Crystal  Symmetry  Case  Theory  Result
LiAuSn(11-20)  P6_3/mmc  film thickness 4.7 Å  DFT-PBE  average nearest-neighbor distance 2.769 Å; slab thickness d between the centres of the outermost atoms 2.809 Å; shortest interatomic contact 2.729 Å
Al3Ga3As4Sb2(010)  Cm  film thickness 18.8 Å  DFT (r2SCAN)  average nearest-neighbor distance 2.484 Å; slab thickness d between the centres of the outermost atoms 16.97 Å; shortest interatomic contact 2.443 Å
ordered GaSe0.5S0.5  P6_3mc  free-standing 2D crystal, number of layers: 2  PBE+D3(BJ)  average nearest-neighbor distance 2.419 Å; thickness between the outermost atoms 12.62 Å; average interlayer spacing 7.879 Å
1T'-MoTe2  -  free-standing 2D crystal, number of layers: 2  PBE+D3(BJ)  average nearest-neighbor distance 2.725 Å; thickness between the outermost atoms 10.72 Å; average interlayer spacing 6.625 Å
MgSiO3(001)  C2/m  film thickness 22.2 Å  DFT-PBE  average nearest-neighbor distance 1.707 Å; slab thickness d between the centres of the outermost atoms 21.05 Å; shortest interatomic contact 1.594 Å
ordered In0.5Ga0.5P0.5As0.5(11-20)  P3m1  film thickness 4.1 Å  DFT-PBE  average nearest-neighbor distance 2.400 Å; slab thickness d between the centres of the outermost atoms 2.541 Å; shortest interatomic contact 2.331 Å
TaWS4  Cm  free-standing 2D crystal, number of layers: 2  PBE+D3(BJ)  average nearest-neighbor distance 2.429 Å; thickness between the outermost atoms 9.151 Å; average interlayer spacing 5.967 Å
hexagonal graphite (C)  -  free-standing 2D crystal, number of layers: 5  rev-vdW-DF2  average nearest-neighbor distance 1.424 Å; thickness between the outermost atoms 13.26 Å; average interlayer spacing 3.316 Å
FeNi2(001)  I4/mmm  film thickness 15.9 Å  DFT-PBE  average nearest-neighbor distance 2.484 Å; slab thickness d between the centres of the outermost atoms 14.01 Å; shortest interatomic contact 2.456 Å
SnCuO2  P4mm  free-standing 2D crystal, number of layers: 4  PBE+D3(BJ)  average nearest-neighbor distance 2.022 Å; thickness between the outermost atoms 14.49 Å; average interlayer spacing 4.317 Å
ordered In0.5Ga0.5Se  P3m1  free-standing 2D crystal, number of layers: 2  r2SCAN+D3(BJ)  average nearest-neighbor distance 2.555 Å; thickness between the outermost atoms 13.32 Å; average interlayer spacing 8.248 Å
3R-InSe  -  free-standing 2D crystal, number of layers: 2  PBE+D3(BJ)  average nearest-neighbor distance 2.661 Å; thickness between the outermost atoms 13.70 Å; average interlayer spacing 8.322 Å
ScVTe10  Amm2  sheet, 1 layer  PBE+D3(BJ)  average nearest-neighbor distance 2.824 Å; thickness between the outermost atoms 5.187 Å; a-axis length 3.848 Å; b-axis lattice constant 13.46 Å
MgHgSeTe  R3m  (11-20) surface, 4.4 Å film  DFT-PBEsol  average nearest-neighbor distance 2.616 Å; slab thickness d between the centres of the outermost atoms 3.056 Å; shortest interatomic contact 2.505 Å
Co2Si-type Ni2Ge(010)  -  film thickness 7.6 Å  DFT-PBEsol  average nearest-neighbor distance 2.352 Å; slab thickness d between the centres of the outermost atoms 6.013 Å; shortest interatomic contact 2.321 Å
face-centered cubic Li(001)  -  film thickness 6.5 Å  DFT-PBEsol  average nearest-neighbor distance 3.059 Å; slab thickness d between the centres of the outermost atoms 4.319 Å; shortest interatomic contact 3.059 Å